Computed values

compound	method	remark	result
amorphous In68Ga32 oxide	r2SCAN+rVV10	a learned potential made the glass	mass per unit volume 6.37 g/cm3
melt-quenched amorphous Si₁₈Te₁₅Se₃₉S₂₈ (at.%)	r2SCAN+rVV10	a learned potential made the glass	density (d) 3.526 g/cm3; E 13.341 GPa; average atomic coordination 2.390; average bond distance 2.312 Å; formation energy per atom -0.247 eV atom⁻¹